Calculated properties

compound & case & method & remark & ΔE_B(In 3d) relative to the In average in the defect-free film (mean of 5 sites where the atom is In) [eV] & lowest shift in In 3d core-electron binding energy (ΔCEBE) among 5 indium sites, measured from the indium mean in the defect-free film [eV] & highest indium 3d binding-energy shift among the 5 sites occupied by indium, with that element's mean in the defect-free film taken as zero [eV] \\
\hline
amorphous InGaZnO4 (cooled at 3 K/ps) & nearest metal to an H on metal at an O vacancy holding one H (charge -1; with two electrons trapped on metals) & HSE06 ΔSCF on r2SCAN geometries & not checked against measurements; a learned potential made the glass; without the cell's charged background, about 0.2 eV higher per unit of positive charge; most sites may ionize in a larger cell; most sites are probably less stable than at charge +1 & -0.19 & -0.60 & 0.22 \\